First-principles data

| formula | space group | case | method | remark | result |
|---|---|---|---|---|---|
| Ga dangling bond with two As and one O back-bond near the Al₂O₃/Ga-terminated GaAs(001) interface | - | 0.5 Å into the GaAs from interface 2, the lower cation-terminated (001) face of GaAs against Al2O3 | HSE06 hybrid DFT | one site in one model; this method failed its lab check on Si and SiC | trap energy ET − EV for the +1/0 transition, with respect to the GaAs valence band 0.86 eV; depth of the (+1/0) level below the GaAs conduction band minimum 0.38 eV; +1/0 CTL referenced to the VBM of amorphous Al₂O₃ 3.63 eV; E_CBM(a-Al₂O₃) − ε(+1/0) 1.81 eV; trap energy ET − EV for the 0/-1 transition, with respect to the GaAs valence band 1.05 eV; depth of the (0/-1) level below the GaAs conduction band minimum 0.20 eV |
| breakdown of CH₃C(C)O already adsorbed on nickel (111) into CH₃CO* and adsorbed C | - | - | RPBE//rev-vdW-DF2 | - | energy barrier for the surface reaction from the adsorbed initial state 1.31 eV |
| gas-phase reaction AlMe2(vinyl) → AlHMe2 + C2H2 | - | - | CCSD(T)//PBE0-D3(BJ) | not checked against measurements | ΔH‡ (298 K), one step 194.5 kJ mol⁻¹ |
| interstitial O₂ molecule in a-InGaZnO of composition In:Ga:Zn = 2:1:3 | - | at a site beside a void where it rests at charge 0 as a triplet O2 molecule, with O bonded to no metal, and O bonded to Zn at 2.19 Å, Fermi level at the conduction band minimum, against O2 gas | HSE06 (relaxed in HSE06) | a learned potential made the glass; not checked against measurements, and a related check on crystals missed; without dispersion; one site in one model | E^f (q = 0) 1.29 eV; E^f (q = -1) 0.38 eV; E^f (q = -2) -0.14 eV |
| C dangling bond (backed by three Si, a C adatom over a second-layer C) with added H near the interface of SiO2 on the polar faces of 4H-SiC | - | 0.4 Å into the amorphous SiO2 from interface 1, the Si face, (0001), of 4H-SiC against SiO2 | r2SCAN meta-GGA | one site in one model; this method missed its lab check | equilibrium C-H bond length, charge state 0 1.087 Å; harmonic C-H bond-stretching frequency, q = 0 3142 cm⁻¹; C-H stretching-mode wavenumber including anharmonicity, charge state 0 3026 cm⁻¹; harmonic C-D stretch wavenumber at charge state 0 2307 cm⁻¹; anharmonically corrected C-D stretch wavenumber for charge state 0 2244 cm⁻¹ |
| Ru(0001), with a full layer of H in fcc hollows | - | surface Ru atom (bonded to 2 H and 9 Ru, and to O of the adsorbate; level with the adsorbate-free surface's top heavy atom; one of 2 alike) beside reacted Co(CO)3(NO) (turned into C3HCoNO4 (with H from the slab, on H and Ru)), coverage 0.99 per nm² | RPBE ΔSCF on r2SCAN+rVV10 geometries | its lab check passed, but had no case like this; other products may be lower | BE(Ru 3d5/2) relative to the Fermi edge with single-line experimental calibration 279.95 eV; EB(Ru 3d5/2) − EB(substrate Ru 3d5/2) -0.04 eV |
| aqueous [MoOF5]⁻ | - | octahedral, singlet | ωB97M-V/SMD//B3LYP-D4 with no outer waters | - | lowest Wiberg index of any molybdenum–fluorine bond 0.44; largest Mo–F Wiberg bond order 0.67; molybdenum–oxo Wiberg bond order (WBO) 1.90 |
| aqueous conversion of [HfCl2(OH)2(H2O)2] (distorted octahedral, singlet) to [HfCl2(OH)2(H2O)3] (capped octahedral, singlet) | - | balanced by liquid water | LC-ωPBE-D3(BJ)/SMD//B3LYP-D4 with no outer waters | not checked against measurements | standard free energy change ΔG° at 25 °C 33.6 kJ mol⁻¹ |
| beta-silicon nitride | P6₃/m, #176 | aluminum in an interstitial position (Alᵢ), charge +3, no free-carrier scattering, 1e20 defects/cm³, 300 K, relaxation-time approximation | HSE06 (partly with r2SCAN force constants) + T-matrix and Boltzmann transport | the same calculation in r2SCAN missed its lab check on dopants that give free carriers; the defect's scattering is probably a little low; this method makes the pure crystal's conductivity far too high | phonon frequency at 50% cumulative lattice thermal conductivity 3.6 THz; phonon mean free path Λ corresponding to a normalized cumulative thermal conductivity of 50% 250 nm |
| O⁻ + W channel in DEA to gaseous WO | - | - | PBE0-D3(BJ)//ωB97X-D3(BJ) | not checked against measurements; includes a large, rough spin-orbit shift; a ground state's spin is unsure | reaction threshold energy from thermochemistry at 0 K 5.44 eV |
| α-titanium | P6₃/mmc, #194 | vacancy–aluminum defect pair (V_{Ti}–Al_{Ti}), in the lowest form on its migration path | r2SCAN meta-GGA | a rival form or path lies close; the same calculation in PBEsol missed its lab check | V_rel -8.7 Å^3 |
| dimolybdenum carbide (Mo₂C) | Pbcn, #60 | hydrogen in an interstitial position (Hᵢ), under 1 bar of H2, if no compound forms | r2SCAN+rVV10 on rescaled r2SCAN geometries | not checked against measurements | log₁₀ ceq (dissolved H atoms per host atom, T = 100 °C) -5.4; log₁₀ ceq (dissolved H atoms per host atom, T = 400 °C) -4.6; log₁₀ ceq (dissolved H atoms per host atom, T = 800 °C) -4.2 |
| CH₃NH* → CH₃* + NH* on Si-terminated PtSi(011) (lattice parameters b < a < c) | - | - | r2SCAN+rVV10//rev-vdW-DF2 | the same calculation in rev-vdW-DF2 missed its lab check | energy barrier for the surface reaction from the adsorbed initial state 2.88 eV |
| the transition state of the gas-phase protolysis NbCl5 + (CH3)2NNH2 → Nb(CH3N(CH3)NH)Cl4 + HCl | - | singlet path | ωB97X-D3(BJ) | - | forming H–Cl bond length 1.49 Å; Mayer bond order between the bond-forming H and Cl atoms 0.60 |
| gaseous HfF3(C2H4) | - | name: (ethylene)trifluorohafnium | ωB97M-V//ωB97X-D3(BJ) | not checked against measurements | adiabatic IP 7.09 eV |
| chlorine-covered rutile TiO₂(110) with 2.6 on-top and 2.6 bridge-site Cl atoms per nm² | - | etch step *TiCl + *O + HF(g) + HF(g) → *TiCl-F + *O-H + HF(g) (HF splitting its H-F bond over TiCl and O, with a second HF as the proton's relay), 1.15 nm² cell | r2SCAN+rVV10 | includes the strain of a crowded layer; sensitive to the slab's thickness | zero-point correction to the co-adsorption energy of both molecules before reaction 0.14 eV |
| amorphous In-Zn oxide (In:Zn = 1:3) | - | Zn atom (bonded to 4 O; 3.96 Å from the defect) at interstitial H (charge -1; as H on metal; nearest metals Zn at 1.7 Å, Zn at 1.8 Å, Zn at 2.5 Å, Zn at 2.6 Å and Zn at 3.0 Å) | r2SCAN meta-GGA | not checked against measurements; a learned potential made the glass; usually not the lowest form at this charge; includes a lasting rearrangement of the glass; without the cell's charged background, about 0.2 eV higher per unit of positive charge; with the core hole its sign may differ | initial-state Zn 1s core-level binding energy shift relative to the Zn average in the defect-free film -0.01 eV; defect-induced initial-state shift in the Zn 1s binding energy of the same atom 0.07 eV |
| trisilylamine adsorbed on Si(100)-(2×1), with one H on each dimer atom | - | coverage 0.85 per nm², intact | r2SCAN+rVV10 | not checked against measurements | Ead (negative values indicate attraction to the surface) -0.42 eV |
| copper (Cu) | Fm3̄m, #225 | pair of substitutional Ta and Cl atoms on the Cu sublattice, 108-site supercell, 4.96 Å apart, on lattice sites 5.05 Å apart, sharing 1 host neighbour | PBEsol on rescaled r2SCAN geometries | the same calculation in r2SCAN missed its lab check on indium's pairs in Cu and Ag; the interaction reaches far, so further shells and periodic images may matter | pair binding energy (positive when binding is favorable) 0.110 eV |
| rhombohedral Bi2Te3 | R-3m | Ga on Bi's site, with the pure elements as reservoirs | HSE06 hybrid DFT | not checked against measurements | formation energy (EF = Eg/2) 0.19 eV; equilibrium charge state for a mid-gap Fermi level 0.00 e; energy of formation for net charge 0 with the electron chemical potential at the VBM 0.19 eV; energy of formation for net charge -2 with the electron chemical potential at the VBM 1.54 eV |
| the aqueous equilibrium [Hf(OH)2(H2O)6]²⁺ + HF ⇌ [HfF(OH)(H2O)5]²⁺ + 2 H2O | - | - | ωB97M-V/SMD//B3LYP-D4 with no outer waters | not checked against measurements, and ωB97M-V/SMD's mean absolute error on binding constants is 8.1 log units | logarithmic equilibrium constant log K at 25 °C 12.1; standard reaction Gibbs energy at 25 °C -69.2 kJ mol⁻¹ |
| amorphous GaZnO_x (Ga/Zn = 1/5) | - | O atom (neighbours Ga at 1.80 Å (which has 4 O), Ga at 1.82 Å (4 O), Zn at 1.96 Å (4 O)), defect-free, quenched sample 1 | LAK ΔSCF on r2SCAN geometries | not checked against measurements; a learned potential made the glass | ΔEB(O 1s) with respect to the pristine-film O average 0.51 eV |
| clean (110) surface of molybdenum | - | reaction SiH3(NiPr2) → SiH2(NiPr2)* + H* (SiH3(NiPr2) = (diisopropylamino)silane) at a full inhibitor layer of (dimethylamino)trimethylsilane (bound by SiMe3(NMe2) → SiC5H14N* + ½ H2; 2.0 per nm²), 1.54 nm² cell, gas at 10 Pa | transition-state theory on optB88-vdW//r2SCAN+rVV10 | not checked against measurements; an upper limit; the inhibitors move aside, over an unknown barrier; with estimated vibrations | decadic logarithm of the reaction probability per incident molecule at 250 °C 0.0 |
| beta′-molybdenum trioxide | - | - | r2SCAN+rVV10//rev-vdW-DF2 | not checked against measurements | harmonic formation free energy at 200 °C relative to solid Mo and gaseous O₂ at 1 bar -1.759 eV atom⁻¹; harmonic formation free energy at 300 °C relative to solid Mo and gaseous O₂ at 1 bar -1.693 eV atom⁻¹; harmonic formation free energy at 400 °C relative to solid Mo and gaseous O₂ at 1 bar -1.628 eV atom⁻¹ |